| Crystal | Space group | Functional | Remark | E_form [eV per atom] |
|---|---|---|---|---|
| AgBC4P2N2 | Cmm2 | r2SCAN+D3(BJ) | - | 0.61 |
| NbPd2 | I4/mmm | SCAN | doubtful: it includes the strain energy of another functional's geometry | -0.46 |
| Hf₂CuGe | P4/mmm, #123 | N12 | - | -0.37 |
| HfZrSnC | P3̄m1, #164 | PBEsol | - | -0.87 |